Calculated properties

Crystal; Space group; Functional; Remark; WS2–WTe2 mixing energy (R3m endmembers as reference) [meV atom⁻¹]
triclinic W3Te4S2; #1; LAK; doubtful: it includes the strain energy of another functional's geometry; 17.23